bare, unpassivated amorphous InGaZnO₄, surface In atom (bonded to 4 O, and to N of the adsorbate; 1.1 Å below the adsorbate-free surface's top heavy atom) beside intact adsorbed Hf(NMe2)4, surface concentration Γ = 0.86 nm⁻² / r²SCAN ΔSCF on r²SCAN+rVV10 geometries (remark: its lab check passed, but had no case like this; one small patch, and a learned potential made the glass; partly dissociated, with a bond stretched by over 18%) / indium 3d5/2 core-electron binding energy shift (ΔCEBE) from the same level in the substrate -0.19 eV / In 3d5/2 XPS shift due to initial-state effects, measured from the substrate's own peak -0.13 eV / final-state relaxation term in BE(In 3d5/2) − BE(substrate In 3d5/2) -0.06 eV
clean bixbyite In₂O₃(111) surface, surface In atom (bonded to 4 O, and to Cl of the adsorbate; 0.8 Å below the adsorbate-free surface's top heavy atom) beside the adsorbed product of the step HfCl4 → HfCl3* + Cl*, surface concentration Γ = 0.56 nm⁻² / PBEsol ΔSCF on r²SCAN+rVV10 geometries (remark: its lab check passed, but had no case like this; the product may have lower forms) / indium 3d5/2 core-electron binding energy shift (ΔCEBE) from the same level in the substrate 0.35 eV